First-principles data

| compound | symmetry | functional | result |
|---|---|---|---|
| BaIrAs | P2$_{1}$3 | r²SCAN+rVV10 | density of states at the Fermi energy including spin-orbit interaction 0.27 per eV per atom |
| Nb$_{4}$RuPt$_{3}$ | Pmmm | DFT (r2SCAN) | density of states at the Fermi energy including spin-orbit interaction 0.70 per eV per atom; cohesive energy with SOC 6.46 eV atom⁻¹ |